| formula | functional | remark | dNN(O–Mo), q = -1 [angstrom] | Bader charge on O (q = -1) [e] |
|---|---|---|---|---|
| O_Se + V_Se (same atomic plane) in a free-standing 2H-MoSe2 ML | HSE06 | such sites, shapes and spins missed their lab check | 2.02 | -1.11 |